First-principles data

formula & space group & system & method & a [Å] & cell parameter along the c axis [Å] & ρ_calc [g/cm³] & mean nearest-neighbour (NN) spacing [Å] & shortest Ge nearest-neighbour distance [Å] & distance from germanium to the furthest atom in its first coordination sphere [Å] & measured \\
\hline
Nb5Ge3 & I4/mcm & at 15 GPa & r²SCAN & 6.545 & 11.73 & 9.019 & 2.574 & 2.482 & 2.933 & Nb5Ge3 (W5Si3 type, I4/mcm) at ambient pressure: a = 10.14, c = 5.15 Å, density = 8.55 g/cm³ (X-ray density) \\